DFT results

[PBEsol+D3(BJ)] BaTeO4 (barium tellurate) in P2_1/c, (001) surface, 13.5 Å film: ionisation energy = 5.17 eV
[PBEsol] N2 O1 Ta1 Y1 in Pmc2_1: formation energy = -2.07 eV atom⁻¹
[HSE06] Al2 Ga1 Ni4 Y1 in R-3m (remark: doubtful: the average over energy may be far from the value at the Fermi level itself, and can even change the other way): N(E) within ~0.4 eV of EF = 0.360 states/eV per atom
[PBEsol] Fr2MnCl4 in I4/mmm, Br substituting for Cl (next to 1 Mn), 1 in 16: total spin moment ms of the cell = 0.000 Bohr magnetons, maximum spin magnetic moment on a single atom = 4.354 Bohr magnetons
[HSEsol] 4Hb-tantalum disulfide in P6_3/mmc, Zn on the Ta site (site 2 of 2), 1 in 12: N(E) within ~0.4 eV of EF = 0.388 states/eV per atom
[PBEsol] Cs1 O6 Te2 in Fd-3m, neutral Xe in an interstitial position, 36-atom cell, from the pure elements: defect formation energy = 3.81 eV
[r²SCAN] O6 Pt1 Sr3 Zn1 in R-3c, Mg on the Zn site, 1 in 4: ΔE_sub = -2.73 eV
[PBEsol] Fe1 Ir1 Rh1 V1 in I-4m2 (remark: doubtful): lattice parameter a = 3.792 Å, unit-cell parameter c = 7.157 Å
[PBEsol] F6 K2 Na1 Rh1(110) in Fm-3m, 5.9 Å film: electron affinity = 2.94 eV
[r2SCAN+D3(BJ)] Cs1 Si1 Te3 in Cc, Bi on the Te site (site 2 of 6), 1 in 24 (remark: doubtful: it includes the strain energy of another functional's geometry): ΔE_sub = 0.74 eV
[HSE06] TaRh in Pmma, Ti substituting for Ta (site 1 of 2), 1 in 12: N(E) within ~0.4 eV of EF = 0.651 states/eV per atom
[r²SCAN] Rb2 Sn1 Te5 in Fmmm (remark: doubtful: the k-mesh, or the interpolation on it, may be too coarse): lattice parameter a = 12.40 Å, unit-cell edge length b = 12.63 Å
[HSE06] In1 N4 Sc2 Y1 in C2/m, Lu on the Sc site (site 2 of 3), 1 in 12: computed largest gap near EF = 1.809 eV, computed ε(lowest unoccupied) − ε(highest occupied) = 1.809 eV
[r²SCAN] Ge1 Hg1 Te1 in P3m1, neutral missing Ge atom, 27-atom cell: N(E) within ~0.4 eV of EF = 0.264 states/eV per atom
[HSE06] N1 Sn3 Zr5 in P6_3/mcm, neutral interstitial Zr, 36-atom cell, from the pure elements (remark: doubtful: it includes the strain energy of another functional's geometry): defect formation energy = 5.14 eV
[HSE06] Co3 Rh1(0001) in P6_3/mmc, 6.1 Å film: computed band gap = 0.00 eV